We ran DFT-r2SCAN on ZrSn2O6 (zirconium tin oxide) (No. 162) and found that its mean atomic volume is 12.2 Å³/atom. When Al1 C2 Cs1 N4 (No. 62) is calculated with r2SCAN+rVV10, the mean atomic volume is 17.1 Å³/atom. When Ti8Si (titanium silicide) (No. 139) is calculated with DFT-r2SCAN, the mean atomic volume is 16.5 Å³/atom. When Br4 Cs1 Ga2 Li1 S2 (No. 1) is calculated with DFT-HSE06, the mean atomic volume is 31.3 Å³/atom.